DFT results

tetragonal ordered In0.2Al0.8Sb in I-4 by r2SCAN => density 4.519 g/cm3, mean nearest-neighbour (NN) spacing 2.692 angstrom, a-axis length 9.884 angstrom, lattice constant c 6.256 angstrom, average distance from the Sb site to its 4 nearest neighbors 2.709 angstrom
orthorhombic CdSi in Cmcm by r²SCAN-L => cell volume per atom 22.7 Å³/atom